Zr3Co2Ga4 (space group C2/m), (010) surface, 8.1 Å film by DFT (LDA) -> electronic density of states near the Fermi level (within about 0.2 eV) 0.792 states/eV per atom
trigonal LaScNi2Sn2 (space group P-3m1) by DFT-r2SCAN -> electronic density of states near the Fermi level (within about 0.2 eV) 0.432 states/eV per atom
orthorhombic Au8In2Ge (space group Immm), (001) surface plane, 11.8 Å film by DFT-r2SCAN (remark: doubtful) -> electronic density of states near the Fermi level (within about 0.2 eV) 0.382 states/eV per atom
Heusler ErCu2In by HISS -> electronic density of states near the Fermi level (within about 0.2 eV) 0.245 states/eV per atom, spin polarisation in the vicinity of the Fermi level -4.05 %, maximum site-projected spin moment 3.029 μB